First-principles data

r2SCAN run on β-silicon nitride (space group P63/m), carbon incorporated on the nitrogen sublattice adjacent to germanium incorporated on the silicon sublattice, charge -1, on the N site with 3 Si at 1.73 to 1.74 Å (remark: such values missed their lab check) finished: initial-state N 1s binding-energy shift from the perfect crystal (one atom 3.7 Å from the defect's centre) = -0.64 eV